Relaxed structures from a DFT study of Co on Al's site in Al7BN8 (Cm)

They can include metastable forms and reference structures, such as a clean host or a free molecule. Learned potentials proposed many of the starting structures, and made any amorphous part.

A periodic cell (Al41B6CoN48, charge +3, atomic moments summing to 2.6 μB), relaxed in r2SCAN with forces of up to 0.19 eV/Å left:
96
Lattice="9.7657 0 0.0055 4.8829 -9.1373 0.0027 -0.0177 0 -10.5579" pbc="T T T"
Al 4.988 -6.057 -10.551
Al 9.753 -6.089 -10.549
N 12.892 -6.107 -10.515
N 8.007 -3.07 -10.535
Al 9.883 -3.058 -10.541
N 3.128 -0.005 -10.531
Al 5.004 -0.015 -10.542
Al 12.238 -7.661 -9.81
Al 7.35 -1.591 -9.669
N 5.518 -7.671 -9.637
Al 7.469 -7.653 -9.627
N 10.393 -7.594 -9.621
Al 2.46 -4.612 -9.633
N 5.462 -4.555 -9.61
N 10.356 -4.598 -9.613
Al 7.351 -4.545 -9.644
N 5.478 -1.556 -9.63
Al 2.489 -1.492 -9.649
N 10.37 -1.498 -9.632
N 13.084 -7.972 -8.115
Co 5.003 -7.697 -7.918
Al 4.923 -4.575 -7.851
Al 9.794 -4.517 -7.859
Al 9.795 -1.571 -7.896
Al 4.969 -1.51 -7.859
N 7.976 -7.732 -7.781
Al 9.9 -7.597 -7.839
N 7.882 -4.469 -7.787
N 7.904 -1.743 -7.809
N 3.044 -1.349 -7.786
N 2.998 -4.671 -7.726
N 5.763 -9.106 -7.031
B 7.46 -9.107 -6.993
N 10.465 -9.121 -6.993
N 5.518 -6.185 -7.012
Al 7.411 -6.117 -6.969
N 10.618 -6.016 -6.966
N 5.686 -3.07 -7
B 7.322 -3.088 -6.98
N 10.42 -3.018 -6.981
Al 7.396 -0.159 -6.966
Al 2.491 -2.956 -6.945
B 12.075 -5.653 -6.747
N 7.871 -9.115 -5.413
N 12.716 -6.017 -5.404
N 7.851 -3.044 -5.399
Al 9.78 -9.122 -5.264
N 12.902 -9.118 -5.268
Al 9.747 -3.03 -5.26
Al 4.994 -9.111 -5.213
Al 4.855 -6.078 -5.246
N 7.997 -6.081 -5.247
Al 9.858 -6.068 -5.202
N 3.128 -3.018 -5.235
Al 5.002 -3.033 -5.237
N 5.489 -7.567 -4.362
N 10.368 -7.62 -4.353
Al 12.233 -7.631 -4.369
N 5.485 -4.592 -4.359
Al 7.367 -4.591 -4.352
N 5.493 -1.483 -4.356
Al 7.371 -1.492 -4.361
N 10.387 -1.523 -4.37
Al 7.379 -7.568 -4.349
Al 2.476 -4.464 -4.297
N 10.368 -4.52 -4.334
Al 2.504 -1.528 -4.347
Al 4.944 -7.621 -2.577
Al 9.838 -7.602 -2.565
Al 4.957 -4.551 -2.567
Al 9.822 -4.574 -2.555
Al 4.951 -1.536 -2.572
Al 9.843 -1.512 -2.582
N 12.797 -7.731 -2.537
N 7.92 -7.485 -2.514
N 7.908 -4.709 -2.512
N 3.043 -4.432 -2.492
N 3.035 -1.647 -2.507
N 7.923 -1.402 -2.538
B 7.333 -0.032 -1.765
N 5.55 -9.128 -1.724
Al 7.391 -9.132 -1.7
N 5.708 -6.101 -1.726
B 7.342 -6.102 -1.727
N 10.425 -6.088 -1.7
Al 12.264 -6.083 -1.707
Al 7.381 -3.053 -1.703
B 2.45 -3.038 -1.705
N 5.543 -3.045 -1.706
N 10.591 -3.038 -1.732
N 5.708 -0.002 -1.742
N 7.869 -0.059 -0.192
N 7.856 -6.104 -0.104
N 2.973 -3.057 -0.092
Al 4.869 -3.048 0.003
Al 9.745 -0.066 -0.042

A periodic cell (Al41B6CoN48, atomic moments summing to 3.6 μB), relaxed in r2SCAN with forces of up to 0.10 eV/Å left:
96
Lattice="9.7657 0 0.0055 4.8829 -9.1373 0.0027 -0.0177 0 -10.5579" pbc="T T T"
Al 5.001 -6.098 -10.54
N 12.891 -6.095 -10.536
N 8.008 -3.048 -10.538
Al 9.884 -3.043 -10.536
N 3.068 -0.003 -10.517
Co 5.011 -0.001 -10.541
Al 7.369 -1.557 -9.652
N 5.481 -7.64 -9.633
Al 7.359 -7.639 -9.631
Al 12.252 -7.587 -9.649
N 10.368 -7.532 -9.617
Al 2.481 -4.609 -9.649
N 5.484 -4.556 -9.636
N 10.367 -4.585 -9.634
Al 7.364 -4.535 -9.646
N 5.486 -1.609 -9.621
Al 2.477 -1.504 -9.633
N 10.364 -1.501 -9.629
Al 4.943 -7.605 -7.857
Al 4.946 -4.584 -7.859
Al 9.83 -4.557 -7.856
Al 9.826 -1.536 -7.853
N 7.911 -7.741 -7.792
Al 9.825 -7.625 -7.846
N 12.792 -7.493 -7.799
N 3.028 -4.697 -7.804
N 7.912 -4.447 -7.801
N 7.909 -1.651 -7.801
Al 4.943 -1.515 -7.849
N 3.03 -1.403 -7.794
N 5.536 -6.094 -6.994
Al 7.376 -6.091 -6.978
N 10.583 -6.089 -7.011
B 12.212 -6.093 -6.997
Al 2.493 -3.052 -6.98
N 5.7 -3.05 -7.014
B 7.329 -3.051 -7
N 10.418 -3.046 -6.991
N 0.815 -0.001 -7.018
B 2.446 -0.004 -6.998
N 5.536 -0.002 -6.995
Al 7.377 -0.003 -6.982
N 12.743 -6.095 -5.397
N 7.86 -3.049 -5.4
N 2.979 -0.003 -5.4
Al 4.876 -6.096 -5.278
N 8.018 -6.094 -5.253
Al 9.894 -6.09 -5.255
Al 5.012 -3.052 -5.256
N 3.135 -3.049 -5.256
Al 9.759 -3.046 -5.275
Al 0.13 -0.001 -5.259
Al 4.878 -0.002 -5.276
N 8.018 -0.002 -5.257
N 5.502 -7.59 -4.36
Al 7.382 -7.586 -4.365
N 10.38 -7.639 -4.359
Al 12.262 -7.649 -4.365
N 5.497 -4.6 -4.358
Al 7.378 -4.603 -4.367
Al 2.496 -4.54 -4.369
N 10.381 -4.542 -4.356
Al 2.498 -1.557 -4.367
N 5.497 -1.502 -4.362
Al 7.379 -1.494 -4.367
N 10.384 -1.55 -4.357
Al 4.964 -7.627 -2.583
Al 9.843 -7.601 -2.578
Al 4.959 -4.563 -2.582
Al 9.841 -4.578 -2.58
Al 4.96 -1.541 -2.58
Al 9.848 -1.514 -2.58
N 12.818 -7.739 -2.524
N 7.929 -7.496 -2.517
N 7.924 -4.698 -2.521
N 3.042 -4.446 -2.524
N 3.045 -1.648 -2.519
N 7.936 -1.405 -2.527
N 5.759 -0.002 -1.788
N 5.713 -6.095 -1.739
B 7.341 -6.094 -1.715
N 10.43 -6.089 -1.718
Al 12.272 -6.096 -1.703
B 2.457 -3.05 -1.718
N 5.547 -3.052 -1.719
Al 7.388 -3.048 -1.706
N 10.595 -3.045 -1.736
N 0.663 -0.002 -1.719
Al 2.504 -0.003 -1.702
B 7.356 -0.003 -1.736
N 7.865 -6.092 -0.12
N 2.982 -3.052 -0.123
N 7.872 -0.003 -0.122
Al 9.759 -6.071 -0.008
Al 4.876 -3.071 -0.009
Al 0.007 -0.002 0

A periodic cell (Al41B6CoN48, charge +2), relaxed in r2SCAN with forces of up to 0.17 eV/Å left:
96
Lattice="9.7657 0 0.0055 4.8829 -9.1373 0.0027 -0.0177 0 -10.5579" pbc="T T T"
Co 9.949 -9.135 -10.55
Al 4.889 -9.135 -10.547
N 8.117 -9.136 -10.534
Al 5.016 -6.081 -10.536
N 12.896 -6.094 -10.528
Al 9.899 -3.051 -10.532
N 8.013 -3.041 -10.529
N 10.357 -7.636 -9.663
N 5.474 -1.498 -9.665
N 5.511 -7.64 -9.639
Al 7.383 -7.611 -9.624
Al 12.311 -7.585 -9.637
Al 2.486 -4.612 -9.634
N 10.368 -4.62 -9.63
N 5.487 -4.514 -9.632
Al 7.369 -4.523 -9.63
Al 2.498 -1.522 -9.625
Al 7.427 -1.549 -9.638
N 10.391 -1.492 -9.635
Al 4.962 -7.603 -7.851
Al 4.942 -4.577 -7.851
N 7.914 -7.734 -7.801
Al 9.804 -7.637 -7.81
N 12.797 -7.493 -7.802
N 3.029 -4.7 -7.798
Al 9.826 -4.555 -7.848
N 7.912 -4.434 -7.794
N 7.914 -1.643 -7.805
Al 4.923 -1.495 -7.812
Al 9.843 -1.53 -7.847
N 3.031 -1.399 -7.801
N 5.706 -9.135 -7.011
N 10.425 -9.134 -6.982
Al 12.268 -9.136 -6.971
N 5.536 -6.087 -6.996
Al 7.374 -6.079 -6.974
N 10.585 -6.103 -7.03
B 12.219 -6.09 -6.997
Al 2.491 -3.057 -6.975
N 5.703 -3.027 -7.034
B 7.338 -3.046 -6.999
N 10.419 -3.045 -6.992
B 2.439 -0.004 -6.988
N 12.735 -6.094 -5.398
N 7.853 -3.041 -5.399
N 2.973 0 -5.406
Al 5.008 -9.134 -5.254
Al 9.754 -9.136 -5.262
Al 4.871 -6.089 -5.279
N 8.023 -6.093 -5.255
Al 9.898 -6.091 -5.254
N 3.142 -3.041 -5.257
Al 5.017 -3.042 -5.258
Al 9.755 -3.044 -5.275
N 12.901 -9.135 -5.25
N 5.487 -7.585 -4.352
Al 7.365 -7.578 -4.38
Al 12.268 -7.648 -4.362
N 5.496 -4.59 -4.364
Al 7.377 -4.602 -4.371
Al 2.495 -4.533 -4.374
N 10.38 -4.543 -4.361
Al 2.482 -1.557 -4.381
Al 7.386 -1.485 -4.365
N 10.384 -7.648 -4.337
N 5.501 -1.485 -4.341
N 10.37 -1.545 -4.348
Al 4.972 -7.622 -2.573
Al 9.8 -7.548 -2.594
Al 4.96 -4.561 -2.59
Al 9.841 -4.57 -2.589
Al 4.918 -1.584 -2.597
Al 9.857 -1.511 -2.569
N 12.803 -7.762 -2.497
N 7.914 -7.483 -2.521
N 7.922 -4.693 -2.519
N 3.041 -4.44 -2.521
N 3.031 -1.65 -2.524
N 7.922 -1.374 -2.499
N 5.571 -9.134 -1.695
Al 7.405 -9.135 -1.738
N 10.592 -9.135 -1.689
N 5.708 -6.083 -1.736
B 7.328 -6.075 -1.725
N 10.434 -6.087 -1.714
Al 12.277 -6.087 -1.698
B 2.445 -3.063 -1.726
N 5.551 -3.044 -1.716
Al 7.394 -3.048 -1.7
N 10.592 -3.049 -1.731
B 7.423 0 -1.711
N 7.859 -6.085 -0.118
N 2.977 -3.05 -0.12
N 7.875 0.001 -0.116
Al 9.735 -6.058 -0.033
Al 4.853 -3.074 -0.034

A periodic cell (Al41B6CoN48, charge +2, atomic moments summing to 1.8 μB), relaxed in r2SCAN with forces of up to 0.19 eV/Å left:
96
Lattice="9.7657 0 0.0055 4.8829 -9.1373 0.0027 -0.0177 0 -10.5579" pbc="T T T"
Al -0.004 -0.007 -10.551
Al 5.012 -6.099 -10.542
N 12.892 -6.095 -10.532
N 8.004 -3.047 -10.533
Al 9.89 -3.044 -10.539
N 3.218 -0.02 -10.527
Co 5.068 -0.013 -10.494
N 10.347 -7.567 -9.692
N 5.434 -1.58 -9.665
N 5.509 -7.653 -9.641
Al 7.38 -7.612 -9.619
Al 12.295 -7.583 -9.646
Al 2.475 -4.615 -9.636
N 5.482 -4.55 -9.633
N 10.361 -4.596 -9.633
Al 7.361 -4.531 -9.633
Al 7.404 -1.562 -9.644
Al 2.492 -1.536 -9.621
N 10.387 -1.495 -9.635
Al 4.958 -7.612 -7.853
Al 4.941 -4.59 -7.852
Al 9.819 -4.556 -7.853
Al 9.832 -1.536 -7.851
N 7.921 -7.743 -7.804
Al 9.817 -7.633 -7.826
N 12.79 -7.495 -7.811
N 3.025 -4.705 -7.801
N 7.906 -4.441 -7.797
N 7.9 -1.649 -7.81
Al 4.924 -1.516 -7.813
N 3.029 -1.408 -7.8
N 5.536 -6.099 -6.997
Al 7.375 -6.085 -6.975
N 10.585 -6.099 -7.032
B 12.218 -6.09 -6.998
Al 2.487 -3.064 -6.973
B 7.328 -3.053 -6.998
N 5.697 -3.043 -7.024
N 10.414 -3.047 -6.995
N 0.821 -0.005 -7.019
B 2.441 -0.012 -6.991
N 5.536 -0.004 -6.999
Al 7.379 -0.003 -6.978
N 12.736 -6.098 -5.4
N 7.851 -3.042 -5.403
N 2.975 -0.004 -5.41
Al 9.755 -9.134 -5.268
Al 4.873 -6.097 -5.281
N 8.022 -6.098 -5.256
Al 9.896 -6.095 -5.257
N 3.139 -3.044 -5.258
Al 9.752 -3.046 -5.277
Al 0.127 -0.001 -5.259
N 8.017 0 -5.259
Al 5.014 -3.046 -5.249
Al 12.267 -7.652 -4.363
N 5.489 -7.592 -4.353
Al 7.366 -7.584 -4.38
N 5.496 -4.598 -4.366
Al 7.376 -4.604 -4.375
Al 2.495 -4.537 -4.375
N 10.381 -4.544 -4.368
Al 2.484 -1.559 -4.379
Al 7.383 -1.486 -4.366
N 10.371 -1.549 -4.352
N 10.383 -7.648 -4.341
N 5.498 -1.484 -4.34
Al 4.969 -7.626 -2.577
Al 9.808 -7.554 -2.589
Al 4.958 -4.564 -2.596
Al 9.838 -4.568 -2.597
Al 4.926 -1.574 -2.584
Al 9.852 -1.51 -2.575
N 12.805 -7.761 -2.497
N 7.914 -7.488 -2.52
N 7.921 -4.697 -2.523
N 3.039 -4.442 -2.523
N 3.034 -1.655 -2.523
N 7.916 -1.374 -2.502
N 10.599 -9.116 -1.694
B 12.287 -9.127 -1.703
N 5.706 -6.089 -1.74
B 7.325 -6.081 -1.733
N 10.434 -6.079 -1.724
Al 12.274 -6.087 -1.704
B 2.447 -3.062 -1.729
N 5.548 -3.051 -1.717
Al 7.388 -3.05 -1.703
N 10.588 -3.048 -1.737
N 0.685 0 -1.698
Al 2.521 -0.005 -1.744
N 7.857 -6.094 -0.125
N 2.973 -3.059 -0.123
N 7.867 -0.003 -0.109
Al 9.738 -6.033 -0.041
Al 4.849 -3.113 -0.034

A periodic cell (Al41B6CoN48, charge +2, atomic moments summing to 3.6 μB), relaxed in r2SCAN with forces of up to 0.14 eV/Å left:
96
Lattice="9.7657 0 0.0055 4.8829 -9.1373 0.0027 -0.0177 0 -10.5579" pbc="T T T"
Al 0 -0.001 -10.552
Al 5.006 -6.09 -10.542
N 12.892 -6.09 -10.535
N 8.007 -3.051 -10.537
Al 9.887 -3.05 -10.537
N 3.152 -0.004 -10.49
Co 4.991 -0.003 -10.54
N 10.352 -7.588 -9.665
Al 12.297 -7.588 -9.661
N 5.467 -1.554 -9.673
Al 7.415 -1.553 -9.663
N 5.489 -7.64 -9.636
Al 7.35 -7.602 -9.61
Al 2.478 -4.614 -9.636
N 10.363 -4.601 -9.63
N 5.482 -4.537 -9.634
Al 7.362 -4.53 -9.634
Al 2.463 -1.541 -9.613
N 10.367 -1.499 -9.632
Al 4.945 -7.606 -7.852
Al 4.936 -4.587 -7.855
N 7.91 -7.739 -7.799
Al 9.806 -7.627 -7.821
N 12.781 -7.496 -7.812
N 3.022 -4.702 -7.8
Al 9.819 -4.554 -7.85
N 7.905 -4.441 -7.797
N 7.895 -1.65 -7.815
Al 4.922 -1.508 -7.825
Al 9.826 -1.534 -7.847
N 3.026 -1.404 -7.801
N 5.532 -6.095 -6.996
Al 7.371 -6.083 -6.97
N 10.582 -6.098 -7.025
B 12.213 -6.09 -7
Al 2.485 -3.06 -6.973
B 7.328 -3.053 -7.003
N 5.696 -3.041 -7.032
N 10.412 -3.045 -6.992
N 0.816 -0.001 -7.019
B 2.436 -0.005 -6.99
N 5.533 0 -7.001
Al 7.375 -0.003 -6.982
N 12.735 -6.098 -5.401
N 7.852 -3.045 -5.405
N 2.975 -0.004 -5.408
Al 4.872 -6.096 -5.279
N 8.023 -6.098 -5.253
Al 9.897 -6.093 -5.253
N 3.14 -3.044 -5.257
Al 5.014 -3.048 -5.256
Al 9.755 -3.047 -5.275
Al 0.13 -0.002 -5.259
Al 4.872 -0.001 -5.274
N 8.02 -0.003 -5.264
Al 12.271 -7.655 -4.368
N 5.495 -7.591 -4.354
Al 7.373 -7.586 -4.375
N 5.498 -4.597 -4.367
Al 7.378 -4.606 -4.37
Al 2.496 -4.537 -4.374
N 10.381 -4.544 -4.362
Al 2.488 -1.558 -4.377
Al 7.387 -1.489 -4.37
N 10.376 -1.55 -4.351
N 10.386 -7.651 -4.343
N 5.502 -1.489 -4.349
Al 4.975 -7.625 -2.578
Al 9.826 -7.564 -2.585
Al 4.962 -4.567 -2.594
Al 9.844 -4.576 -2.59
Al 4.944 -1.578 -2.59
Al 9.857 -1.518 -2.575
N 12.813 -7.76 -2.507
N 7.927 -7.496 -2.511
N 7.926 -4.704 -2.519
N 3.044 -4.442 -2.523
N 3.044 -1.651 -2.515
N 7.932 -1.386 -2.51
N 5.714 -6.09 -1.738
B 7.334 -6.084 -1.722
N 10.438 -6.087 -1.714
Al 12.279 -6.089 -1.704
B 2.45 -3.063 -1.726
N 5.555 -3.055 -1.718
Al 7.396 -3.054 -1.707
N 10.594 -3.051 -1.734
N 0.683 -0.002 -1.702
Al 2.512 -0.006 -1.741
N 5.748 -0.005 -1.707
B 7.422 -0.002 -1.725
N 7.862 -6.094 -0.116
N 2.977 -3.05 -0.12
N 7.886 -0.002 -0.127
Al 9.744 -6.047 -0.026
Al 4.857 -3.095 -0.033

A periodic cell (Al41B6CoN48, charge -2, atomic moments summing to 2 μB), relaxed in r2SCAN with forces of up to 0.26 eV/Å left:
96
Lattice="9.7657 0 0.0055 4.8829 -9.1373 0.0027 -0.0177 0 -10.5579" pbc="T T T"
Al 4.99 -6.095 -10.54
N 12.887 -6.097 -10.539
N 8.004 -3.046 -10.543
Al 9.873 -3.046 -10.535
N 2.897 -0.003 -10.472
Al 12.214 -7.603 -9.669
Al 2.473 -4.612 -9.659
Al 7.356 -4.532 -9.657
Al 7.33 -1.541 -9.671
N 5.46 -7.619 -9.62
Al 7.349 -7.639 -9.627
N 10.379 -7.505 -9.589
N 5.479 -4.559 -9.643
N 10.361 -4.582 -9.638
N 5.495 -1.637 -9.589
Al 2.467 -1.505 -9.63
N 10.344 -1.521 -9.617
Al 4.931 -7.6 -7.858
Al 9.829 -7.63 -7.869
Al 4.947 -4.575 -7.868
Al 9.829 -4.566 -7.864
Al 4.947 -1.51 -7.87
Al 9.814 -1.541 -7.854
N 7.905 -7.738 -7.775
N 12.787 -7.493 -7.79
N 3.025 -4.694 -7.807
N 7.908 -4.45 -7.805
N 7.904 -1.651 -7.793
N 3.024 -1.405 -7.777
N 5.53 -6.088 -6.993
Al 7.373 -6.093 -6.977
N 10.582 -6.084 -6.997
B 12.205 -6.101 -6.997
N 5.698 -3.055 -6.998
N 10.412 -3.053 -6.989
Al 2.489 -3.05 -6.98
B 7.322 -3.042 -7
N 0.807 -0.001 -7.018
B 2.449 -0.004 -7.002
N 5.53 -0.001 -6.981
Al 7.368 -0.003 -6.978
N 12.745 -6.095 -5.392
N 7.862 -3.048 -5.396
N 2.985 -0.004 -5.392
Al 4.877 -6.096 -5.276
N 8.015 -6.084 -5.254
N 3.134 -3.058 -5.257
Al 9.76 -3.046 -5.273
Al 0.129 -0.002 -5.258
Al 4.886 -0.002 -5.259
Al 9.892 -6.09 -5.247
Al 5.01 -3.05 -5.247
N 8.012 -0.003 -5.247
N 5.518 -7.589 -4.375
Al 7.398 -7.585 -4.361
N 5.499 -4.603 -4.353
Al 7.379 -4.6 -4.36
Al 2.497 -4.542 -4.363
Al 2.514 -1.558 -4.363
N 10.4 -1.551 -4.373
Al 7.368 -1.496 -4.35
N 10.369 -7.627 -4.349
Al 12.251 -7.647 -4.349
N 10.381 -4.539 -4.35
N 5.485 -1.513 -4.349
Al 4.995 -7.623 -2.59
Al 4.962 -4.553 -2.573
Al 9.844 -4.588 -2.57
Al 9.878 -1.518 -2.588
N 12.871 -7.703 -2.545
Al 9.852 -7.647 -2.511
N 7.918 -7.479 -2.522
N 7.931 -4.698 -2.523
N 3.049 -4.448 -2.527
N 3.033 -1.665 -2.527
Al 4.968 -1.492 -2.508
N 7.991 -1.444 -2.548
N 10.771 -9.136 -1.925
N 5.718 -6.089 -1.739
B 7.344 -6.104 -1.712
N 10.442 -6.088 -1.715
Al 12.281 -6.1 -1.708
N 5.559 -3.054 -1.718
N 10.6 -3.051 -1.734
B 2.46 -3.041 -1.714
Al 7.397 -3.044 -1.711
N 0.678 -0.002 -1.745
Al 2.546 -0.005 -1.658
B 7.385 -0.001 -1.749
N 7.862 -6.085 -0.12
N 2.978 -3.06 -0.124
Co 4.916 -0.007 -0.146
N 7.909 -0.004 -0.137
Al 9.765 -6.116 0.005
Al 4.881 -3.024 0.002
Al 0.049 -0.002 -0.005

A periodic cell (Al41B6CoN48, charge -2, atomic moments summing to 3.1 μB), relaxed in r2SCAN with forces of up to 0.17 eV/Å left:
96
Lattice="9.7657 0 0.0055 4.8829 -9.1373 0.0027 -0.0177 0 -10.5579" pbc="T T T"
Al 4.987 -6.093 -10.537
N 12.881 -6.1 -10.53
N 7.998 -3.043 -10.533
Al 9.87 -3.049 -10.534
Al 7.365 -7.646 -9.672
Al 2.482 -1.496 -9.675
Al 7.349 -1.545 -9.652
N 5.475 -7.629 -9.638
Al 12.232 -7.597 -9.648
N 10.387 -7.506 -9.581
Al 2.476 -4.615 -9.641
N 5.48 -4.558 -9.633
N 10.363 -4.583 -9.63
Al 7.359 -4.529 -9.638
N 5.504 -1.635 -9.584
N 10.358 -1.512 -9.635
Al 4.94 -7.604 -7.869
Al 9.827 -7.631 -7.851
Al 4.948 -4.58 -7.859
Al 9.832 -4.561 -7.856
Al 4.945 -1.51 -7.854
Al 9.823 -1.537 -7.865
N 7.906 -7.735 -7.824
N 12.795 -7.492 -7.785
N 3.029 -4.695 -7.793
N 7.913 -4.448 -7.791
N 7.912 -1.654 -7.789
N 3.025 -1.409 -7.827
N 5.537 -6.095 -6.996
Al 7.38 -6.109 -6.976
N 10.584 -6.082 -6.999
B 12.215 -6.094 -6.986
N 5.701 -3.059 -7.001
B 7.332 -3.05 -6.989
Al 2.496 -3.034 -6.979
N 10.419 -3.045 -6.992
N 0.801 -0.001 -7.041
B 2.45 -0.004 -7.038
N 5.529 -0.002 -6.968
Al 7.369 -0.004 -6.973
N 2.961 -0.003 -5.508
N 12.758 -6.089 -5.392
N 7.875 -3.054 -5.395
Al 4.894 -6.104 -5.273
Al 9.892 -6.086 -5.251
Al 5.009 -3.056 -5.253
Al 9.776 -3.039 -5.269
Al 0.148 -0.001 -5.266
N 8.028 -0.003 -5.251
N 8.016 -6.108 -5.245
N 3.133 -3.034 -5.249
Al 4.85 -0.003 -5.233
N 5.524 -7.595 -4.363
N 10.395 -7.617 -4.372
Al 12.265 -7.647 -4.356
N 5.497 -4.603 -4.352
Al 7.38 -4.611 -4.357
Al 2.497 -4.531 -4.36
N 5.512 -1.525 -4.374
Al 7.384 -1.497 -4.358
N 10.406 -1.546 -4.362
Al 7.426 -7.642 -4.326
N 10.38 -4.539 -4.349
Al 2.542 -1.5 -4.329
Al 9.8 -7.664 -2.589
Al 4.986 -7.617 -2.584
Al 9.83 -4.598 -2.568
Al 4.948 -4.543 -2.571
Al 4.917 -1.478 -2.591
Al 9.871 -1.525 -2.581
N 12.845 -7.733 -2.53
N 7.889 -7.362 -2.46
N 7.917 -4.655 -2.519
N 3.037 -4.489 -2.522
N 3.005 -1.781 -2.464
N 7.964 -1.412 -2.533
Al 2.547 -0.003 -1.784
N 5.811 -0.002 -1.832
N 5.695 -6.066 -1.728
B 7.336 -6.06 -1.701
N 10.417 -6.12 -1.723
Al 12.26 -6.123 -1.702
B 2.452 -3.084 -1.703
N 10.578 -3.074 -1.724
N 5.534 -3.021 -1.725
Al 7.377 -3.02 -1.704
N 0.676 -0.002 -1.747
B 7.36 -0.003 -1.74
N 7.865 -6.062 -0.103
N 2.982 -3.081 -0.107
N 7.897 -0.003 -0.123
Al 9.765 -6.097 0.005
Al 4.882 -3.044 0.003
Al 0.037 -0.002 -0.017
N 3.002 -0.002 -0.009
Co 5 -0.002 -0.018

A periodic cell (Al41B6CoN48, charge -4, atomic moments summing to 1.6 μB), relaxed in r2SCAN with forces of up to 0.15 eV/Å left:
96
Lattice="9.7657 0 0.0055 4.8829 -9.1373 0.0027 -0.0177 0 -10.5579" pbc="T T T"
Al 4.972 -6.076 -10.533
N 12.871 -6.119 -10.526
Al 9.855 -3.066 -10.529
N 7.988 -3.026 -10.529
N 2.875 -0.003 -10.482
Al 12.204 -7.638 -9.67
Al 2.462 -4.63 -9.653
Al 7.345 -4.514 -9.65
Al 7.323 -1.505 -9.674
N 5.481 -7.597 -9.621
Al 7.37 -7.621 -9.646
N 10.385 -7.549 -9.582
N 10.348 -4.608 -9.638
N 5.466 -4.533 -9.641
N 5.503 -1.592 -9.586
Al 2.488 -1.522 -9.648
N 10.364 -1.544 -9.617
Al 9.833 -7.653 -7.875
Al 4.931 -7.596 -7.867
Al 4.944 -4.559 -7.868
Al 9.827 -4.582 -7.865
Al 4.951 -1.49 -7.878
Al 9.815 -1.546 -7.863
N 7.905 -7.733 -7.792
N 12.791 -7.501 -7.777
N 3.023 -4.703 -7.798
N 7.906 -4.44 -7.795
N 7.908 -1.643 -7.781
N 3.024 -1.411 -7.795
N 5.528 -6.079 -6.997
Al 7.375 -6.097 -6.981
N 10.577 -6.093 -6.984
B 12.203 -6.113 -6.982
N 10.411 -3.062 -6.994
Al 2.492 -3.046 -6.983
N 5.694 -3.047 -6.987
B 7.321 -3.03 -6.985
N 0.792 -0.001 -7.038
B 2.45 -0.003 -7.016
Al 7.356 -0.004 -6.953
N 5.519 -0.002 -6.94
N 2.963 -0.003 -5.475
N 12.744 -6.101 -5.385
N 7.862 -3.044 -5.389
Al 4.878 -6.097 -5.274
N 8.014 -6.084 -5.26
N 3.132 -3.058 -5.263
Al 9.762 -3.045 -5.27
Al 0.137 -0.002 -5.261
Al 9.889 -6.101 -5.23
Al 5.007 -3.04 -5.233
Al 4.854 -0.003 -5.192
N 8.016 -0.003 -5.23
N 5.529 -7.589 -4.398
N 5.49 -4.602 -4.352
Al 2.491 -4.541 -4.351
N 10.412 -1.552 -4.395
Al 12.252 -7.656 -4.307
Al 7.423 -7.61 -4.33
N 10.376 -7.617 -4.324
Al 7.373 -4.601 -4.349
N 10.374 -4.539 -4.348
Al 2.539 -1.533 -4.334
N 5.493 -1.524 -4.326
Al 7.37 -1.489 -4.309
Al 5.074 -7.606 -2.589
Al 9.816 -4.621 -2.561
Al 4.934 -4.519 -2.565
Al 9.957 -1.537 -2.586
Al 9.744 -7.759 -2.473
N 12.954 -7.705 -2.536
N 7.805 -7.28 -2.511
N 7.91 -4.626 -2.523
N 3.03 -4.519 -2.524
N 2.922 -1.863 -2.515
Al 4.862 -1.383 -2.476
N 8.073 -1.443 -2.54
N 6.059 -0.003 -1.888
N 0.746 -0.002 -1.766
Al 2.676 -0.002 -1.763
B 12.386 -9.136 -1.715
Al 12.265 -6.153 -1.707
N 10.423 -6.128 -1.73
N 5.681 -6.03 -1.717
B 7.305 -6.039 -1.736
B 2.423 -3.104 -1.737
N 10.566 -3.111 -1.712
N 5.54 -3.012 -1.732
Al 7.382 -2.99 -1.711
Co 4.767 -0.001 -0.493
N 7.855 -6.047 -0.099
N 2.972 -3.096 -0.101
N 8.011 -0.002 -0.113
Al 9.759 -6.173 -0.007
Al 4.876 -2.969 -0.009
Al 0.143 -0.003 -0.017
